Simulation summary

## LaOsGe3 (I4mm), (100) surface, 8.8 Å film
r²SCAN results
⟨d_NN⟩: 2.569 Å
slab thickness between the outermost nuclei: 7.053 Å
shortest interatomic distance d_min: 2.393 Å

## trigonal BaGa2Ge2 (P-3m1), (10-11) face, 6.7 Å slab
EV93 results
electronic DOS in a window of about ±0.2 eV centered on the Fermi energy: 0.119 states/eV per atom

## LiMgRh2Zn2 (P1)
HSE results
electronic DOS in a window of about ±0.4 eV centered on the Fermi energy: 0.275 states/eV per atom

## L21 TiNi2Sn, hafnium-for-titanium substitution, sublattice concentration 1/8
optPBE-vdW results
electronic DOS in a window of about ±0.4 eV centered on the Fermi energy: 0.676 states/eV per atom